According to PBE+D3, a β-Ga2O3(100) slab (film 18.2 angstroms in thickness) (remark: doubtful: it includes the strain energy of another functional's geometry) has a surface energy of 0.82 J/m2.